Simulation summary

crystal & symmetry & theory & isochoric specific heat at 298 K [J/(g K)] \\
\hline
Li3SbO4 & P2/c, no. 13 & r2SCAN & 0.720 \\
AcSI & R-3m, no. 166 & r²SCAN+rVV10 & 0.186 \\